First-principles data

| formula | symmetry | functional | result |
|---|---|---|---|
| Li$_2$Pd(OH)$_6$·2H$_2$O | P2$_1$/c, #14 | r²SCAN+rVV10 shifted to the HSE06 gap | refractive index at long wavelengths 1.78; electronic permittivity 3.18; refractive index at 589 nm 1.83; birefringence at long wavelengths 0.061; birefringence at 589 nm 0.073; Abbe number 25 |
| CoRuO$_4$ | P2$_1$/c, #14 | r²SCAN+U shifted to the HSE06 gap | calculated onset above band gap 0.09 eV; onset of direct absorption at 10 per μm 1.78 eV; direct absorption at 589 nm 40 per μm; efficiency of an ideal solar cell 0.5 μm thick by direct absorption 27.2 % |
| ordered Mg$_{0.5}$Zn$_{2.5}$Au | Immm, #71 | r²SCAN | absorption of a small sphere in water (400 to 700 nm) 11 μm²/μm³; absorption of a small sphere in water (700 to 1350 nm) 2.5 μm²/μm³ |
| Hf2PtZn | Amm2 | r²SCAN | colour CIELAB (L*) 79; colour CIELAB (a*) -3; colour CIELAB (b*) 11; colour CIELAB (C*) 11 |